Simulation summary

According to r2SCAN + transition-state theory, hydrogen interstitial defect in amorphous In-Ga-Zn oxide of metal composition In:Ga:Zn = 2:3:1 (174-atom sample no. 2) (remark: a learned potential made the glass; not checked against measurements) has an isotope ratio of diffusion coefficients DH/DD at T = 100 °C of 1.8, an isotope ratio of diffusion coefficients DH/DD at T = 200 °C of 1.5, an isotope ratio of diffusion coefficients DH/DD at T = 300 °C of 1.4 and an isotope ratio of diffusion coefficients DH/DD at T = 400 °C of 1.3.
According to r2SCAN + transition-state theory, hydrogen interstitial defect in amorphous In-Ga-Zn oxide of metal composition In:Ga:Zn = 2:1:1 (171-atom sample no. 5) (remark: a learned potential made the glass; not checked against measurements) has an isotope ratio of diffusion coefficients DH/DD at T = 100 °C of 2.2, an isotope ratio of diffusion coefficients DH/DD at T = 200 °C of 1.9, an isotope ratio of diffusion coefficients DH/DD at T = 300 °C of 1.8 and an isotope ratio of diffusion coefficients DH/DD at T = 400 °C of 1.7.
At the r2SCAN + transition-state theory level, interstitial H in amorphous In-Ga-Zn oxide (In:Ga:Zn = 2:1:2) (161-atom sample no. 1) (remark: a learned potential made the glass; not checked against measurements) shows an isotope ratio of diffusion coefficients DH/DD at T = 100 °C of 3.5, an isotope ratio of diffusion coefficients DH/DD at T = 200 °C of 2.5, an isotope ratio of diffusion coefficients DH/DD at T = 300 °C of 2.0 and an isotope ratio of diffusion coefficients DH/DD at T = 400 °C of 1.8.
At the r2SCAN + transition-state theory level, hydrogen interstitial defect in amorphous In-Ga-Zn oxide of metal composition In:Ga:Zn = 1:3:2 (168-atom sample no. 1) (remark: a learned potential made the glass; not checked against measurements) shows an isotope ratio of diffusion coefficients DH/DD at T = 100 °C of 1.9, an isotope ratio of diffusion coefficients DH/DD at T = 200 °C of 1.7, an isotope ratio of diffusion coefficients DH/DD at T = 300 °C of 1.5 and an isotope ratio of diffusion coefficients DH/DD at T = 400 °C of 1.5.